{"formula": "Sr2SnO4", "sg": "Cmce, No. 64", "case": "O vacancy (v_O) diffusion, ion charge: -2, path: the easiest that leads in all three directions", "xc": "r2SCAN on a learned potential's paths", "E_m (3D) [eV]": 1.60}
{"formula": "NaCd4P3", "sg": "R-3m, No. 166", "case": "Na vacancy (v_Na) diffusion, ion charge: 1, path: the easiest that leads in all three directions", "xc": "r2SCAN on a learned potential's paths", "E_m (3D) [eV]": 1.59}